In the lab, TeO2 (α, P41212) shows an optical gap of 3.75 eV. Calculations on TeO2 [Pnma] with hybrid DFT (HSE06) yield a calculated band gap of 4.26 eV.